| Crystal | Symmetry | System | Theory | Remark | Result |
|---|---|---|---|---|---|
| TaWMo2 | P2/m | -2% biaxial strain in the (001) plane | PBEsol+SOC | - | density of states within about 0.2 eV of the Fermi level 0.433 states/eV per atom; mean Fermi velocity 7.202 10⁵ m/s |
| TaS2 | - | sheet, -0.8% biaxial strain in its plane | DFT (LDA) | - | density of states within about 0.2 eV of the Fermi level 0.691 states/eV per atom |
| TiCoSi | P6̄2m | -4.5% biaxial (0001) strain at constant perpendicular cell length | SCAN | - | density of states within about 0.2 eV of the Fermi level 0.501 states/eV per atom |
| Co3Ru2PtSi3 | Amm2 | - | WC | - | density of states within about 0.2 eV of the Fermi level 0.988 states/eV per atom; spin polarisation near the Fermi level -47.95 %; largest spin moment on one atom 1.315 μB |
| GdZnTl | P6₃/mmc | (0001) in-plane biaxial strain of +1.6% | DFT (PBEsol) | doubtful | density of states within about 0.2 eV of the Fermi level 0.604 states/eV per atom; spin polarisation near the Fermi level -30.62 %; energy relative to the unstrained cell 4.626 meV/atom |
| Ti₄CN₃ | Pm3̄m | - | DFT (PBE) | - | density of states within about 0.2 eV of the Fermi level 0.367 states/eV per atom |
| SiGe | P6₃/mmc | - | WC | - | density of states within about 0.2 eV of the Fermi level 0.364 states/eV per atom; mean Fermi velocity 11.20 10⁵ m/s |
| SrCaRu2O6 | I-42m | at 12 GPa | DFT (PBEsol) | - | density of states within about 0.2 eV of the Fermi level 0.651 states/eV per atom; spin polarisation near the Fermi level -14.63 %; largest spin moment on one atom 0.666 μB |
| ZrTiSi₄ | F222 | -2.4% [100] uniaxial strain | DFT (PBEsol) | - | density of states within about 0.2 eV of the Fermi level 0.359 states/eV per atom |
| δ′-Ti₂N | I4₁/amd | (100) in-plane biaxial strain of -1.5% | DFT (PBE) | - | density of states within about 0.2 eV of the Fermi level 0.444 states/eV per atom; energy relative to the unstrained cell 6.672 meV/atom; mean in-plane stress, positive in tension -5.587 GPa |
| half-Heusler CoMnSb | F-43m | - | DFT (PBE) | - | density of states within about 0.2 eV of the Fermi level 0.535 states/eV per atom; mean Fermi velocity 3.516 10⁵ m/s; spin polarisation near the Fermi level 94.88 %; largest spin moment on one atom 3.256 μB |
| YNi₂Si₂ | I4/mmm | - | DFT (PBEsol) | - | density of states within about 0.2 eV of the Fermi level 0.617 states/eV per atom |